{"formula": "free-standing wurtzite (P6_3mc) GaN(0001) slab with 6 cation layers", "case": "2×2 in-plane cell, positive termination decorated with F⁻ and negative termination with H⁺, 2 of each per 35 Å²", "xc": "r²SCAN+rVV10", "remark": "not checked against measurements", "average net cation charge from Bader analysis in cation layer 1, counted from the face with positive bound charge [e]": 1.67, "average net cation charge from Bader analysis in cation layer 2, counted from the face with positive bound charge [e]": 1.61, "average net cation charge from Bader analysis in cation layer 3, counted from the face with positive bound charge [e]": 1.63, "average net cation charge from Bader analysis in cation layer 4, counted from the face with positive bound charge [e]": 1.63, "average net cation charge from Bader analysis in cation layer 5, counted from the face with positive bound charge [e]": 1.63, "average net cation charge from Bader analysis in cation layer 6, counted from the face with positive bound charge [e]": 1.64}
{"formula": "freestanding polar orthorhombic (Pmn2_1) HfO2 (011) slab with 5 cation layers", "case": "hkl in the 3.4 × 5.1 × 3.8 Å cell setting, NH-for-O substitution at 2 per 43 Å² on each face", "xc": "r²SCAN+rVV10", "remark": "not checked against measurements; it may have no barrier to the lower form; only metastable", "average net cation charge from Bader analysis in cation layer 1, counted from the face with positive bound charge [e]": 2.58, "average net cation charge from Bader analysis in cation layer 2, counted from the face with positive bound charge [e]": 2.66, "average net cation charge from Bader analysis in cation layer 3, counted from the face with positive bound charge [e]": 2.66, "average net cation charge from Bader analysis in cation layer 4, counted from the face with positive bound charge [e]": 2.66, "average net cation charge from Bader analysis in cation layer 5, counted from the face with positive bound charge [e]": 2.56}
{"formula": "isolated slab with 8 metal-atom layers built from bulk P42/nmc Hf0.5Zr0.5O2 in the (112) orientation", "case": "indexed with a = 3.6 Å, b = 3.6 Å, c = 5.2 Å, alternating Hf/Zr layers, coverage of 2 H2O per 37 Å² surface cell on each side", "xc": "r²SCAN+rVV10", "remark": "not checked against measurements; it may have no barrier to the lower form; sensitive to the arrangement of H; only metastable", "mean cation q_Bader (cation layer 1 from the higher-E_vac face) [e]": 2.68, "mean cation q_Bader (cation layer 2 from the higher-E_vac face) [e]": 2.68, "mean cation q_Bader (cation layer 3 from the higher-E_vac face) [e]": 2.68, "mean cation q_Bader (cation layer 4 from the higher-E_vac face) [e]": 2.68, "mean cation q_Bader (cation layer 5 from the higher-E_vac face) [e]": 2.68, "mean cation q_Bader (cation layer 6 from the higher-E_vac face) [e]": 2.69}
{"formula": "free-standing (010)-cut slab of Pbca TiO2 (brookite) containing 6 layers of metal atoms", "case": "indexed in a 9.2 × 5.4 × 5.1 Å basis, double-sided HF adsorption, 2 per side per 47 Å² cell", "xc": "r²SCAN+rVV10", "remark": "not checked against measurements; sensitive to the arrangement of H", "mean cation q_Bader (cation layer 1 from the higher-E_vac face) [e]": 2.34, "mean cation q_Bader (cation layer 2 from the higher-E_vac face) [e]": 2.34, "mean cation q_Bader (cation layer 3 from the higher-E_vac face) [e]": 2.35, "mean cation q_Bader (cation layer 4 from the higher-E_vac face) [e]": 2.35, "mean cation q_Bader (cation layer 5 from the higher-E_vac face) [e]": 2.34, "mean cation q_Bader (cation layer 6 from the higher-E_vac face) [e]": 2.34}